Y3CuO6 in P-1 was studied in HSE06, where its theoretical band gap equals 2.3 eV.

Within HSE06+D3, Y2CBr2 in R-3m (+2.4% shear, axes [11-20] and [0001]) is found to have a theoretical band gap of 1.6 eV.

Within PBEsol, CaPdN in P42/mmc is found to have a theoretical band gap of 0.0 eV.

Within DSH, SrO in P63/mmc (started as wurtzite) is found to have a theoretical band gap of 5.8 eV. In the lab, SrO (Fm-3m) shows a band gap of 5.8 eV.